Ca2 Ni2 Zn1 (space group #71) was studied in r²SCAN+rVV10, where its formation energy equals -0.18 eV per atom.
C4 Mo1 Nb1 Ti2 (space group #166) was studied in r²SCAN+SOC (remark: doubtful: it includes the strain energy of another functional's geometry), where its formation energy equals -0.73 eV per atom.
Within HSE06, Co1 Fe2 Mn1 (space group #25) (remark: doubtful: it includes the strain energy of another functional's geometry) is found to have a formation energy of -0.03 eV per atom.
Within r²SCAN+D3(BJ)-ATM, MoVC2 (space group P-3m1) is found to have a formation energy of -0.15 eV per atom.
Ni2 Ti3 Zr2 (space group #12) was studied in r²SCAN+rVV10, where its formation energy equals -0.22 eV per atom.
Ca2La2AlGaS8 (space group Pm) was studied in r²SCAN, where its formation energy equals -1.94 eV per atom.
Within r²SCAN-L, Co1 Fe1 O6 Pt2 (space group #65) (remark: doubtful: it includes the strain energy of another functional's geometry) is found to have a formation energy of -0.87 eV per atom.
Within r²SCAN+SOC, As1 Ba1 Sb1 Zn2 (space group #129) (remark: doubtful: it includes the strain energy of another functional's geometry) is found to have a formation energy of -0.63 eV per atom.
Within PET-OMAD-S (machine-learned potential), As1 Rh1 Se1 (space group #198) is found to have a formation energy of -0.61 eV per atom.
Within r²SCAN+SOC, Au2 Mg1 Sn1 (space group #225) (remark: doubtful: it includes the strain energy of another functional's geometry) is found to have a formation energy of -0.27 eV per atom.
Ag2 Au6 In1 (space group #12) was studied in PBEsol, where its formation energy equals -0.09 eV per atom.
NaFeGe2O6 pyroxene was studied in r²SCAN+rVV10 (remark: not the ground state; doubtful: it includes the strain energy of another functional's geometry), where its formation energy equals -1.88 eV per atom.